Computed values

At the r2SCAN+rVV10 level, NbNaSiSb in P4/nmm shows a crystal density of 4.99 g/cm³, a crystal binding energy relative to isolated atoms of 4.26 eV/atom and an electronic density of states at the Fermi level N(E_F) of 0.493 per eV per atom.
At the r2SCAN level, Ga2Os3Hf2 in I4/mmm shows a net spin moment of 0.00 μB per atom.
According to r2SCAN, Ga2Pt2Ba5O5 in P4/mmm has a volume per atom of 20.3 Å³ per atom.
According to r2SCAN, the (110) surface of Al2GeS in I-42d has an ionization potential (IP) of 5.22 eV.
According to HSEsol, PtPdZnCdSm2La2O12 in P-1 (remark: 4f moments left out) has a net spin moment of 0.00 μB per atom.
According to r2SCAN with spin-orbit coupling, by independent particles and with the shift to HSE06's gap, Cu4NaK3Se4 in P-3m1 (gap: HSE06, wavelength: 589, thickness: 500) has a polarization anisotropy of the absorption onset with spin-orbit coupling of 2.38 eV, an α at 589 nm with spin–orbit interaction of 7.07 per μm, a solar cell efficiency limit η_max at 500 nm absorber thickness including spin-orbit interaction of 32.8 % and an ε_∞ (IPA+SOC) of 5.97.
At the r2SCAN level, the (1 1 4) Pt12ZrY3 surface in P4/mmm shows a work function Φ of 4.53 eV.
At the r2SCAN level, MgAgAs-type SnNiHf shows a rigidity modulus of 86 GPa and an elastic modulus (E) of 215 GPa. Measurements on it find a shear modulus of 65.9 GPa (half-Heusler, isotropic polycrystal, printed as c44, RUS) and a Young's modulus of 161.1 GPa (half-Heusler, polycrystal, hot-pressed, RUS).
At the r2SCAN level, TiSi2As2SeS in Pnma shows a crystal density of 3.72 g/cm³, an energy above the convex hull of competing phases of 34 meV per atom and a crystal binding energy relative to isolated atoms of 4.25 eV/atom.
At the r2SCAN level, NbKN2 in P2_12_12_1 shows a net spin moment of 0.00 μB per atom.
At the r2SCAN level, cubic perovskite HgCsF3 in Pm-3m shows a computed energy gap of 1.23 eV.
At the r2SCAN, from the Fermi surface level, Ni2NbTa3 in Cmmm shows a mean free-carrier plasma frequency ω_pl of 3.55 eV.
At the r2SCAN level, AlGaMgTe4 in I-4 shows a net spin moment of 0.00 μB per atom.
According to r2SCAN, Na4Pt4Cu3Ag in C2/m has a rigidity modulus of 43 GPa and an elastic modulus (E) of 112 GPa.
According to HSE06, AgBi2TaTe2O10 in P-1 has a volume per atom of 15.5 Å³ per atom.
According to r2SCAN+U, V3ZnO8 in C2/m (remark: the magnetic order is undecided) has a net spin moment of 0.08 μB per atom.